rhombohedral NaGeP in R3m, rhombohedral by HSE06 hybrid DFT -> calculated band gap 1.15 eV
Cs2ZnO2 in I4/mmm by HSE06 hybrid DFT -> calculated band gap 3.45 eV
orthorhombic YBi3O6 in Pmn21, orthorhombic by HSE06 hybrid DFT -> calculated band gap 3.21 eV
tetragonal SbCl4F in I-4, tetragonal by HSE06 hybrid DFT -> calculated band gap 2.80 eV